Calculated properties

T-phase (P42/nmc) Hf0.5Zr0.5O2 (101) film with 6 layers of metal ions and vacuum on both sides, indexed on a 3.6 × 3.6 × 5.2 Å cell, Hf and Zr in alternate planes, bare, doped with 1 La for Hf and 1 F for O per 45 Å² cell, dopants in the middle layers
functional: r2SCAN+rVV10
remark: not checked against measurements; the doped film is only metastable
min. La–F dist.: 3.70 angstrom
average change in host bond vectors far from the dopant sites: 0.11 angstrom

Al/Ru-terminated RuAl(110): Al(Me-amd)(C2H5)2* -> Al(C2H5)2* + Me-amd*, Me-amd: N,N'-dimethylacetamidinate
functional: optB88-vdW//rev-vdW-DF2
remark: the same calculation in rev-vdW-DF2 missed its lab check
energy barrier for the surface reaction from the adsorbed initial state: 0.26 eV
apparent activation energy relative to the gas-phase reactant: -2.05 eV

Ga-Zn-O in the amorphous phase (Ga:Zn at. ratio 5:1), O atom (bonded to 2 Ga and 1 Zn; to 3 Ga and 1 Zn without the defect; 3.12 Å from the defect) at an O vacancy (charge 0; the missing O was bonded to 3 Ga; nearest metals Ga at 1.5 Å, Ga at 1.8 Å, Ga at 2.4 Å, Zn at 3.2 Å and Ga at 3.5 Å)
functional: r²SCAN
remark: not checked against measurements; a learned potential made the glass; with the core hole its sign may differ
O 1s binding energy shift without final-state effects, relative to the O average in the defect-free film: -0.14 eV
defect-induced initial-state shift in the O 1s binding energy of the same atom: 0.02 eV

zinc blende GaP, Cd_{Ga}–O_{P}, charge -1, spin 1/2, about C3v symmetry, nucleus: Ga with 4 P at 2.36 to 2.38 Å, 4.0 Å from the atom with the most spin, mean of 6 alike
functional: HSE
remark: this charge is never the stable one; probably depends on the cell's size
N↑ − N↓ in the atom's Voronoi cell: 0.016 electrons
l = 0 projected spin population in the atom's PAW sphere: 0.007 electrons
p-orbital spin population in the atom's PAW sphere: 0.006 electrons
Nd↑ − Nd↓ in the atom's PAW sphere: 0.002 electrons

adsorbed AlI3 → adsorbed AlI2 + adsorbed I on η2-CuAl(001) with Al/Cu termination, lattice axes labelled so that b < c < a
functional: optB88-vdW//rev-vdW-DF2
remark: this method puts whole depositions too far uphill
ΔEr (each adsorbed species calculated separately): -0.06 eV

Al(CH3)Cl2* → AlCl2* + CH3* on Al-terminated NiAl(100)
functional: harmonic transition-state theory on rev-vdW-DF2
remark: this method missed its lab check on barriers
log10 of the forward rate constant in s⁻¹ at 200 °C: 5.9
log10 of the forward rate constant in s⁻¹ at 300 °C: 7.0
log10 of the forward rate constant in s⁻¹ at 400 °C: 7.8
log10(k_rev/s⁻¹) at 300 °C, per site at unit coverages: 7.6
base-10 logarithm of the reactive sticking coefficient at 300 °C: 0.0

aqueous conversion of [Ce(H2PO4)2(H2O)6]⁺ (square antiprismatic, doublet, ligand bound by 2 phosphoryl O, protonated at phosphoryl O ×4) to [Ce(H2PO4)2(H2O)5]⁺ (pentagonal bipyramidal, doublet, ligand bound by 2 phosphoryl O, protonated at phosphoryl O ×4), balanced by liquid water; ligand, in any protonation state: phosphate
functional: r2SCAN-D4/SMD//B3LYP-D4 with no outer waters
remark: not checked against measurements; Ce's f orbital was held fixed, which can move it by several kJ/mol
ΔG° at 25 °C: 17.0 kJ/mol

PH3 on clean amorphous HfO2, molecularly adsorbed at 0.84 per nm²
functional: r2SCAN+rVV10
remark: one small patch, and a learned potential made the glass
net QTAIM charge of the adsorbate: 0.11 e
vacuum level shift upon adsorption: -0.58 eV

a-InGaZnO (In:Ga:Zn = 2:3:1), Ga atom (neighbours O at 1.87, 1.92, 2.02 and 2.12 Å; H at 1.63 Å; nearest metal In at 3.02 Å; 1.63 Å from the defect) at an O vacancy holding one H (charge +1; as H on metal; the missing O was bonded to 1 In and 2 Ga; nearest metals Ga at 1.6 Å, In at 2.5 Å, Ga at 2.8 Å, Ga at 2.8 Å and In at 3.2 Å)
functional: r²SCAN
remark: such values missed their lab check; a learned potential made the glass; includes a lasting rearrangement of the glass
⁷¹Ga quadrupole coupling C_Q (eQV_zz/h): -26.9 MHz
EFG asymmetry parameter η: 0.64

hydroxylated (111) surface of bixbyite-type Y2O3 with a bridging OH coverage of 3.1 nm⁻², Cl atom (in Cl3Ti; bonded to Ti) of the adsorbed product of the step O-H* + TiCl4 → O-TiCl3* + HCl, coverage = 0.52/nm2
functional: HSE06 ΔSCF on r2SCAN+rVV10 geometries
remark: its lab check passed, but had no case like this; the product may have lower forms
BE(Cl 2p3/2) relative to E_vac of the surface prior to adsorption (single-line experimental calibration): 201.97 eV

an O vacancy near the interface of Al2SiO5 on GaN(0001), 2.6 Å into the amorphous Al2SiO5 from interface 1, the Ga face, (0001), of GaN against Al2SiO5, at a site bonded to 2 Si, Fermi level at the VBM of GaN, against O2 molecules
functional: HISS
remark: one site in one model; includes a wider rearrangement of the stack; not converged with the cell's size; a lower structure may be missing; not checked against measurements
formation energy of the +2 charge state: 0.36 eV

lone cobalt adatom on a pseudomorphic Ru monolayer film on Rh(111)
functional: transition-state theory on r2SCAN+rVV10 with PBEsol's prefactor
remark: not checked against measurements; the program warned about an electronic state; the slab's magnetism may be an artefact; the added element's arrangement is assumed
jump rate per path along the easiest diffusion direction at 25 °C: 8.1e+08 s⁻¹
jump rate per path along the easiest diffusion direction at 100 °C: 4.3e+09 s⁻¹
jump rate per path along the easiest diffusion direction at 250 °C: 2.8e+10 s⁻¹
jump rate per path along the easiest diffusion direction at 400 °C: 8e+10 s⁻¹

orthorhombic Co2Si (Pnma, No. 62), silicon atoms randomly occupying cobalt lattice sites, Mott two-current model, 3.1 in every 100 lattice sites, equivalent to 5% of Co sites, spins initialized ferromagnetically, lattice vibrations neglected, direction-averaged
functional: LDA + Kubo-Greenwood on PBEsol geometries
remark: may be somewhat high, as the method gives the perfect crystal a resistivity too; spin mixing could raise it; unreliable and perhaps mostly an artifact, as the method gives even the perfect crystal a sizable resistivity; the host has few or slow carriers, so it may be off severalfold; any ferromagnetism of this host is weak, and may not be real
ρ0: 126 uOhm cm
concentration-normalised residual resistivity of the defects: 40 μΩ cm per % of sites

gaseous NbF, name: niobium monofluoride
functional: binary-encounter-Bethe (BEB) theory on G0W0 levels//ωB97X-D3(BJ)
remark: not checked against measurements
total electron-impact ionization cross section at 50 eV: 7.57 Å²
total electron-impact ionization cross section at 70 eV: 7.76 Å²
total electron-impact ionization cross section at 100 eV: 7.49 Å²
total electron-impact ionization cross section at 200 eV: 6.00 Å²
total electron-impact ionization cross section at 500 eV: 3.60 Å²
total electron-impact ionization cross section at 1000 eV: 2.20 Å²

In-Zn-O in the amorphous phase (In:Zn at. ratio 1:5), Zn atom (bonded to 4 O; to 5 O without the defect; 2.56 Å from the defect) at an O vacancy holding two H (charge 0; as two H on metals; the missing O was bonded to 4 Zn; nearest metals Zn at 1.7 Å, Zn at 2.0 Å, Zn at 2.1 Å, Zn at 2.6 Å and In at 3.1 Å)
functional: LAK on r2SCAN geometries
remark: such values missed their lab check; a learned potential made the glass
QCC C_Q for Zn-67: -25.5 MHz

thermal ALD of Mo on Mo(111) from MoO2Cl2, then NH3, doses: 10 Pa for 2 s then 100 Pa for 10 s, with 5 s purges
functional: a mean-field microkinetic model on rev-vdW-DF2 (worse than guessing on published processes)
remark: this model missed its lab check; a real surface may go on oxidising; saturation is unsure, as dense layers rebuild the surface; no growth of Mo, with solid MoO2 favoured; that may be false, as this functional puts deposition too far uphill
net per-cycle Mo growth at 200 °C: 0.00 atoms/nm²
net per-cycle Mo growth at 400 °C: 0.025 atoms/nm²